Computed values

formula; space group; theory; remark; formation enthalpy [eV per atom]
hexagonal NbAuAl; #187; DFT-LDA; -; -0.30
tetragonal WPtRu; #129; HSE; doubtful: it includes the strain energy of another functional's geometry; -0.08
monoclinic Sc5Ru; #12; HSE; -; -0.30
tetragonal Pb4Zr3O10; #139; WC; -; -2.30
cubic Ti3InB; #221; r²SCAN; -; -0.48
orthorhombic Sr2MgAu; #38; r2SCAN+SOC; -; -0.43
orthorhombic Y2Ag2Ga; #65; MACE-MPA-0 (machine-learned potential); -; -0.38
Nb2PbC; P63/mmc; GGA-PBEsol; -; -0.37
Ba2Nb2O7; C2/m; DFT-LDA; -; -3.11
monoclinic CsRbGaInO4; #10; GGA-PBEsol; -; -1.53
monoclinic Ba2CaTaS6; #12; HSE; -; -1.66
rhombohedral CsLuSSe; #160; MS-B86bl; -; -1.71
trigonal Na3HF2; #164; PET-MAD-S 1.6 (machine-learned potential); -; -2.08
rhombohedral YLiSTe; #166; r2SCAN+D3(BJ); -; -1.85
orthorhombic strontium zinc oxide (SrZnO2); #62; GGA-PBEsol; -; -2.16
orthorhombic LiSi2P3; #44; r2SCAN-L; -; -0.35
cubic NiAuIn; #216; HSE; -; -0.05
Y2ZrN3; P-3m1; HSE; -; -1.85
orthorhombic Sc2Ni2Ga; #71; r²SCAN; -; -0.63
tetragonal MgHg4S5; #119; GGA-PBEsol; -; -0.44
W2Ru3Cu3; Amm2; GGA-PBEsol; -; 0.13
tetragonal Pt2CuAl; #139; GAM; -; -0.65
rhombohedral InAl4P4As; #160; GGA-PBEsol; -; -0.46
rhombohedral PbTi2SnO6; #160; r²SCAN; -; -2.49
ScCu4In; F-43m; LAK; doubtful: it includes the strain energy of another functional's geometry; -0.24
orthorhombic In2Al2N3As; #25; DFT-LDA; -; -0.60
MgZn4S5; R-3m; mBEEF; doubtful: it includes the strain energy of another functional's geometry; -0.72
Li4BaAs2; R-3m; SevenNet-0+D3(BJ) (machine-learned potential); -; -0.88
hexagonal BaMgAu; #187; HSE; -; -0.48
trigonal TaMoCN; #164; rSCAN; -; -0.53
tetragonal ZrIr2Cu; #123; HSE; -; -0.62
orthorhombic Zr2TaSn; #63; AM05; doubtful: it includes the strain energy of another functional's geometry; -0.29